Calculated properties

gas-phase dissociative ionization e⁻ + Ti(NMe2)2(OH) → Ti(NMe2)(OH)⁺ + NMe2 + 2 e⁻ by PBE0-D3(BJ)//ωB97X-D3(BJ) (remark: not checked against measurements) → thermodynamic threshold (T = 0 K) 9.58 eV
gas-phase EI fragmentation Co(O)H2 + e⁻ → [Co(O)H]⁺ (rearrangement ion) + H + 2e⁻ by B2GP-PLYP-D3(BJ)//ωB97X-D3(BJ) (remark: not checked against measurements; the double hybrid and the other functionals disagree; spin-contaminated; a species has a lower, rearranged form; the neutral has a lower form) → thermodynamic threshold (T = 0 K) 7.01 eV
the gas-phase dissociative ionization e⁻ + Hf(NMe2)(OH) → Hf(NMe2)⁺ + OH + 2 e⁻ by ωB97M-V//ωB97X-D3(BJ) (remark: not checked against measurements) → thermodynamic threshold (T = 0 K) 11.51 eV
Cl⁻ + NbCl4(CO)⁺ ion-pair channel of gas-phase NbCl5(CO) under electron impact by r2SCAN-D4//ωB97X-D3(BJ) (remark: not checked against measurements) → thermodynamic threshold (T = 0 K) 7.10 eV
gas-phase dissociative ionization e⁻ + dioxane → C4H7O2 (SMILES [CH]1COCCO1) + H⁺ + 2 e⁻, parent molecule: 1,4-dioxane by ωB97M-V//ωB97X-D3(BJ) → thermodynamic threshold (T = 0 K) 17.54 eV
the gas-phase dissociative ionization e⁻ + AlMe(vinyl) → Al(vinyl)⁺ + CH3 + 2 e⁻ by CCSD(T)//ωB97X-D3(BJ) (remark: not checked against measurements) → thermodynamic threshold (T = 0 K) 9.73 eV
the gas-phase dissociative electron attachment e⁻ + SiHClI → SiHI⁻ + Cl by B2GP-PLYP-D3(BJ)//ωB97X-D3(BJ) (remark: not checked against measurements) → thermodynamic threshold (T = 0 K) 1.89 eV
gas-phase dissociative ionization e⁻ + RuMeCl3 → RuCl3 + CH3⁺ + 2 e⁻ by r2SCAN-D4//ωB97X-D3(BJ) (remark: not checked against measurements; a ground state's spin is unsure) → thermodynamic threshold (T = 0 K) 12.08 eV
dissociative attachment process e + (SiH3)2O → H + SiH2(OSiH3)⁻ in the gas phase by B2GP-PLYP-D3(BJ)//ωB97X-D3(BJ) (remark: not checked against measurements) → thermodynamic threshold (T = 0 K) 2.52 eV
gas-phase dissociative ionization e⁻ + GaMe(OtBu) → Ga(OtBu) + CH3⁺ + 2 e⁻ by B2GP-PLYP-D3(BJ)//ωB97X-D3(BJ) (remark: not checked against measurements) → thermodynamic threshold (T = 0 K) 10.64 eV
H⁻ production by DEA to gas-phase Co(O)H2 with Co(O)H as the neutral fragment by PBE0-D3(BJ)//ωB97X-D3(BJ) (remark: not checked against measurements; the double hybrid and the other functionals disagree; a species has a lower, rearranged form; the neutral has a lower form) → thermodynamic threshold (T = 0 K) 0.66 eV
dissociative attachment process e + TeOF4 → F + TeOF3⁻ in the gas phase by r2SCAN-D4//ωB97X-D3(BJ) (remark: not checked against measurements) → thermodynamic threshold (T = 0 K) -1.39 eV
H⁻ production by DEA to gas-phase SiH2(OSiH3) with SiH(OSiH3) as the neutral fragment by B2GP-PLYP-D3(BJ)//ωB97X-D3(BJ) (remark: not checked against measurements) → thermodynamic threshold (T = 0 K) 1.93 eV
the gas-phase dissociative ionization e⁻ + Se(CF3)2 → Se(CF3)⁺ + CF3 + 2 e⁻ by r2SCAN-D4//ωB97X-D3(BJ) (remark: not checked against measurements) → thermodynamic threshold (T = 0 K) 12.45 eV
gas-phase dissociative electron attachment e⁻ + Cu(acac)(OH2) → Cu(OH2)⁻ (as loosely held pieces) + acac, acac: acetylacetonato by B2GP-PLYP-D3(BJ)//ωB97X-D3(BJ) (remark: not checked against measurements) → thermodynamic threshold (T = 0 K) 2.73 eV
electron ionization of gaseous HfCl4(C2H4) with neutral loss of HfCl4 to leave C2H4⁺ and 2 free electrons by PBE0-D3(BJ)//ωB97X-D3(BJ) (remark: not checked against measurements) → thermodynamic threshold (T = 0 K) 10.42 eV